DFT results

| Crystal | Symmetry | Theory | Result |
|---|---|---|---|
| Y2IrPtSi4 | Amm2 | r²SCAN | Re(ε) at 633 nm -0.87; ε″(633 nm) 13 |
| columbite cobalt niobate | - | HSE06 | maximum magnitude of the atomic-sphere moment μ(Co) 2.63 μ_B |
| monoclinic Ga2BaSiO6 | C2/c, no. 15 | HSE06 | calculated band gap 4.78 eV |
| Cs2PtHgH6 | P-3m1 | r²SCAN | in-plane (ab) hole effective mass 3.8 m₀; hole effective mass along [001] 0.46 m₀ |